| crystal | system | functional | remark | log10 of the uptake rate ratio of Mo(110) to Al2O3 at 150 °C | log10 of the uptake rate ratio of Mo(110) to Al2O3 at 250 °C | log10 of the uptake rate ratio of Mo(110) to Al2O3 at 350 °C |
|---|---|---|---|---|---|---|
| bare Mo(110) versus amorphous Al2O3 with 7.2 OH per nm² | initial uptake of trimethylgallium with no inhibitor, precursor at 10 Pa | transition-state theory on r2SCAN+rVV10 (no better than guessing on published processes) | this method missed its lab check on sticking probabilities; first steps on ideal surfaces, not a film's selectivity; one patch of a glass that a learned potential made; the slab has a lower form; this approach missed its lab check on selectivity; uptake on Mo(110) may be too high | 0.0 | 0.0 | 0.0 |